DFT results

In-Ga-Zn oxide (amorphous, 1:2:1 metal atomic ratio), O atom (of those within 4 Å) whose 1s level changes most at an O vacancy holding one H (charge +1) | r2SCAN (remark: such values missed their lab check; a learned potential made the glass; some sites include a lasting rearrangement of the glass) | mean absolute nuclear quadrupole coupling constant C_Q of oxygen-17 across 12 sites 4.59 MHz | minimum magnitude of the ¹⁷O quadrupolar coupling constant C_Q over 12 sites 1.72 MHz | upper end of the range of ¹⁷O C_Q magnitudes across 12 sites 6.58 MHz | spread (1 s.d.) in the absolute value of the nuclear quadrupole coupling constant C_Q of ¹⁷O among 12 sites 1.71 MHz
low-density a-InGaZnO4 (ρ = 5.53 g/cm³), hydroxyl's O at an O vacancy holding two H (charge +2) | r2SCAN (remark: such values missed their lab check; a learned potential made the glass; some sites include a lasting rearrangement of the glass) | mean absolute nuclear quadrupole coupling constant C_Q of oxygen-17 across 8 sites 5.83 MHz | minimum magnitude of the ¹⁷O quadrupolar coupling constant C_Q over 8 sites 4.03 MHz | upper end of the range of ¹⁷O C_Q magnitudes across 8 sites 7.25 MHz | spread (1 s.d.) in the absolute value of the nuclear quadrupole coupling constant C_Q of ¹⁷O among 8 sites 1.02 MHz
amorphous In-Ga-Zn oxide (In:Ga:Zn = 3:1:1), O atom (of those within 4 Å) whose 1s level changes most at an O vacancy (charge +2) | HSE06 on r2SCAN geometries (remark: such values missed their lab check; a learned potential made the glass; some sites aren't minima in HSE06; some sites include a lasting rearrangement of the glass) | mean absolute nuclear quadrupole coupling constant C_Q of oxygen-17 across 16 sites 4.09 MHz | minimum magnitude of the ¹⁷O quadrupolar coupling constant C_Q over 16 sites 1.26 MHz | upper end of the range of ¹⁷O C_Q magnitudes across 16 sites 7.18 MHz | spread (1 s.d.) in the absolute value of the nuclear quadrupole coupling constant C_Q of ¹⁷O among 16 sites 1.74 MHz | mean absolute nuclear quadrupole coupling constant C_Q of oxygen-17 across the 3 sites bonded to 2 indium and 1 gallium neighbours 5.87 MHz | size of the quadrupole coupling C_Q of ¹⁷O (mean over the 3 sites where it's bonded to 3 In) 6.00 MHz
In-Ga-Zn oxide (amorphous, 2:1:1 metal atomic ratio), O atom (of those within 4 Å) whose 1s level changes most at an O vacancy holding one H (charge +1) | HSE06 on r2SCAN geometries (remark: such values missed their lab check; a learned potential made the glass; some sites include a lasting rearrangement of the glass) | mean absolute nuclear quadrupole coupling constant C_Q of oxygen-17 across 20 sites 3.18 MHz | minimum magnitude of the ¹⁷O quadrupolar coupling constant C_Q over 20 sites 0.62 MHz | upper end of the range of ¹⁷O C_Q magnitudes across 20 sites 6.37 MHz | spread (1 s.d.) in the absolute value of the nuclear quadrupole coupling constant C_Q of ¹⁷O among 20 sites 1.49 MHz | size of the quadrupole coupling C_Q of ¹⁷O (mean over the 4 sites where it's bonded to 2 In, 1 Ga and 1 Zn) 2.80 MHz | mean absolute nuclear quadrupole coupling constant C_Q of oxygen-17 across the 3 sites bonded to 2 indium and 2 zinc neighbours 1.52 MHz